Calculations on tungsten incorporated on the chromium sublattice (W_Cr) in tetragonal CrMn2Ni in P4/mmm, no. 123 (on 1 of 8 sublattice sites) with DFT-r2SCAN (remark: doubtful: it includes the strain energy of another functional's geometry) yield a substitution energy of 0.52 eV.
Calculations on cadmium incorporated on the antimony sublattice (Cd_Sb) in rhombohedral RbLi2SbBr6 in R-3, no. 148 (on 1 of 4 sublattice sites) with AM05 yield a substitution energy of 0.54 eV.
Calculations on hafnium incorporated on the yttrium sublattice (Hf_Y) (13-fold site) in orthorhombic Y6Co2Zn in Immm, no. 71 (on 1 of 24 sublattice sites) with PET-OMAD-S (machine-learned potential) yield a substitution energy of 0.30 eV.
Calculations on hafnium incorporated on the vanadium sublattice (Hf_V) in tetragonal Ta5VSn2 in P-4m2, no. 115 (on 1 of 4 sublattice sites) with DFT-PBEsol yield a substitution energy of -0.20 eV.